DFT results

A neutral iron vacancy in V$_{2}$Fe$_{3}$Ge (vanadium iron germanide) (space group P6$_{3}$/mmc, hexagonal) (cell size N$_{atoms}$ = 36) was studied in PBEsol, where its density of states within about 0.4 eV of the Fermi level equals 1.160 states/eV per atom, its spin polarisation near the Fermi level equals 4.27 %, its net spin moment of the cell equals 23.3 μB and its largest spin moment on one atom equals 1.608 μB.
Sc$_{3}$CP (space group Cmcm, orthorhombic) was studied in PBEsol, where its volume equals 16.1 Å³/atom.
Within r²SCAN, the Ti-W compound Ti$_{2}$W (space group P-3m1, trigonal) is found to have a density of states within about 0.4 eV of the Fermi level of 1.328 states/eV per atom.
Mn$_{4}$AlC$_{2}$As (space group P-6m2, hexagonal) was studied in PBEsol, where its net moment equals 0.79 μB/atom.